According to PET-OMat-S (machine-learned potential), CdIn2MgNi4Zr2 (Amm2, #38) has a volume of 17.2 Å^3/atom. At the r2SCAN meta-GGA level, the (110) ordered Zr0.5Ti0.5Si2 surface (F222, #22) (4.2 Å thick) shows a work function of 3.52 eV. According to PBE+D3(BJ), arsenic at the selenium position (As_Se) (site 1 of 2) in 4Hb-tantalum(IV) selenide (sublattice concentration 1/24) has a lattice constant a of 3.433 Å, a c lattice constant of 24.41 Å, an average distance from the dopant site to its 3 nearest neighbors of 2.583 Å and a relative change in volume per atom of -0.450 %. According to HSE06@PBE, an ultrathin sheet of PbHgSe2 (lead mercury selenide) (R3m, #160) (2 layers thick) has a calculated band gap of 0.75 eV.